rhombohedral chromium diboride [R-3m], (11-20)-oriented surface, 7.2 Å film / MACE-MPA-0 (machine-learned potential) / specific surface energy: 2.9 J/m^2
BaCu2In [R-3m], (11-20) surface, 9.0 Å film / r2SCAN / specific surface energy: 0.8 J/m^2
WRh2 [I41/amd], (001) surface, 11.5 Å film / r2SCAN+SOC (remark: doubtful: it includes the strain energy of another functional's geometry) / specific surface energy: 3.3 J/m^2
tetragonal Hf4NbC5 [I4/m], (100)-oriented surface, 10.8 Å film / r2SCAN / specific surface energy: 2.5 J/m^2
cubic MgPtPdAl [F-43m], (110)-oriented surface, 8.7 Å film / MACE-MPA-0 (machine-learned potential) / specific surface energy: 1.0 J/m^2
tetragonal aluminum monoxycarbide [I-42d], (110)-oriented surface, 6.2 Å film / LDA (remark: doubtful: it includes the strain energy of another functional's geometry) / specific surface energy: 2.2 J/m^2
orthorhombic SrMgSi [Pnma], (100)-oriented surface, 15.5 Å film / CHGNet 0.3.0+D3(BJ) (machine-learned potential) / specific surface energy: 0.8 J/m^2
orthorhombic BaMg5Ga2 [Immm], (010)-oriented surface, 12.2 Å film / PET-MAD-S 1.6 (machine-learned potential) / specific surface energy: 0.7 J/m^2
monoclinic BaPdIn [C2/m], (010)-oriented surface, 7.1 Å film / HSE06 (remark: doubtful: it includes the strain energy of another functional's geometry) / specific surface energy: 0.7 J/m^2
rhombohedral Ba2PdAu6Si [R-3m], (10-10)-oriented surface, 7.6 Å film / PBEsol / specific surface energy: 0.8 J/m^2
tetragonal Sr2PdIn2Sn4 [I4/mmm], (101)-oriented surface, 22.7 Å film / SG4 (remark: doubtful: it includes the strain energy of another functional's geometry) / specific surface energy: 0.6 J/m^2
pyrite-type GeN2 [Pa-3], (110) surface, 8.3 Å film / PBEsol / specific surface energy: 2.5 J/m^2
rhombohedral IrPt2Sn4 [R-3m], (11-20)-oriented surface, 10.6 Å film / HSEsol (remark: doubtful: it includes the strain energy of another functional's geometry) / specific surface energy: 1.3 J/m^2
YRh2Zn4 [P42/mnm], (100) surface, 3.7 Å film / PET-OMat-S (machine-learned potential) / specific surface energy: 1.2 J/m^2
orthorhombic SrCaPdGa [Amm2], (010)-oriented surface, 10.9 Å film / r2SCAN / specific surface energy: 0.8 J/m^2
AuAgSb [F-43m], (110) surface, 18.2 Å film / r2SCAN+SOC / specific surface energy: 0.5 J/m^2
monoclinic cadmium metagermanate [C2/c], (001)-oriented surface, 7.9 Å film / mBEEF (remark: doubtful: it includes the strain energy of another functional's geometry) / specific surface energy: 1.0 J/m^2
tetragonal tantalum diboride [I4_1/amd], (110)-oriented surface, 11.2 Å film / HSE06 (remark: doubtful: it includes the strain energy of another functional's geometry) / specific surface energy: 1.8 J/m^2
rhombohedral PdSnSe2 [R-3m], (11-20)-oriented surface, 7.9 Å film / r2SCAN / specific surface energy: 0.4 J/m^2
trigonal LiYbCu2P2 [P-3m1], (10-10)-oriented surface, 13.6 Å film / r2SCAN / specific surface energy: 1.6 J/m^2
hexagonal AuGa [P6_3/mmc], (11-20)-oriented surface, 9.6 Å film / r2SCAN / specific surface energy: 0.9 J/m^2
RuPdP [F-43m], (110) surface, 9.8 Å film / PBEsol / specific surface energy: 1.8 J/m^2
orthorhombic NbVN2 [Imm2], (100)-oriented surface, 4.3 Å film / PBEsol / specific surface energy: 3.2 J/m^2
HfZr3VN5 [I4mm], (110) surface, 6.7 Å film / r2SCAN (remark: not the ground state) / specific surface energy: 1.6 J/m^2